Formula & Theory & Remark & Schottky barrier height for electrons [eV] & Schottky barrier height for holes [eV] \\
\hline
P2_1/c HfO2(11-1) with a R-3m PdCoO2(01-12) overlayer & r2SCAN+rVV10 with HSE06 band edges & this method failed a lab check: a barrier's change between two metals on one substrate & 2.74 & 2.92 \\
Pm-3m KTaO3(100) with a P4/mmm FeNi(001) overlayer & r2SCAN+rVV10 with HSE06 band edges & this method failed a lab check: a barrier's change between two metals on one substrate & 0.0359 & 3.39 \\
monolayer HfSe2 on ZrN(100) & r2SCAN+rVV10 with HSE06 band edges & this method failed a lab check: a barrier's change between two contacts, against spectra & 0.135 & 1.00 \\
Fm-3m NdSb(100) on P63mc ZnO(10-10) & r2SCAN+rVV10 with HSE06 band edges & this method failed a lab check: a barrier's change between two metals on one substrate; 4f levels left out & -0.0212 & 2.54 \\
R3m InSe(0001) with a Pnma Ru4Si3(001) overlayer & r2SCAN+rVV10 with HSE06 band edges & this method failed a lab check: a barrier's change between two metals on one substrate & -0.00568 & 1.13 \\
Fm-3m Ni(100) on Fm-3m CaO(100) & r2SCAN+rVV10 with HSE06 band edges & this method failed a lab check: a barrier's change between two metals on one substrate & 2.12 & 3.19 \\
C2/c CaAl4O7(110) with a P6_3/mmc Ru(10-11) overlayer, fit 2 & r2SCAN+rVV10 with HSE06 band edges & this method failed a lab check: a barrier's change between two metals on one substrate & 2.32 & 3.56 \\
Cmcm LaRh(010) on Fm-3m MgO(100) & r2SCAN+rVV10 with HSE06 band edges & this method failed a lab check: a barrier's change between two metals on one substrate & 2.36 & 4.33 \\
P6/mmm BaAg5(0001) on Fm-3m BaF2(111) & r2SCAN+rVV10 with HSE06 band edges & this method failed a lab check: a barrier's change between two metals on one substrate & 2.19 & 6.64 \\
Ni2Si on SiGe(001) & r2SCAN with HSE06 band edges & - & 0.745 & 0.289 \\
TaS2/single-layer SnO contact & r2SCAN+rVV10 with HSE06 band edges & this method failed a lab check: a barrier's change between two contacts, against spectra & 3.27 & 0.719 \\
R-3c Al2O3(01-12) with a Pnnm CuSe2(010) overlayer & r2SCAN+rVV10 with HSE06 band edges & this method failed a lab check: a barrier's change between two metals on one substrate & 5.43 & 2.77 \\
P-4m2 Si3Ge(210) [diamond structure (310)] with a Cmcm CaTi2O4(001) overlayer & r2SCAN+rVV10 with HSE06 band edges & this method failed a lab check: a barrier's change between two metals on one substrate & 0.706 & 0.119 \\
Fm-3m SrO(100) with a Pnma SrNbO3(101) overlayer & r2SCAN+rVV10 with HSE06 band edges & this method failed a lab check: a barrier's change between two metals on one substrate & 0.691 & 4.08 \\
P6_3mc PbI2(0001) [4H polytype] with a Fm-3m Au(111) overlayer & r2SCAN+rVV10 with HSE06 band edges & this method failed a lab check: a barrier's change between two metals on one substrate & 0.0708 & 2.13 \\
P6_3mc MgTe(11-20) with a Pnma IrGe(001) overlayer & r2SCAN+rVV10 with HSE06 band edges & this method failed a lab check: a barrier's change between two metals on one substrate & 1.85 & 1.26 \\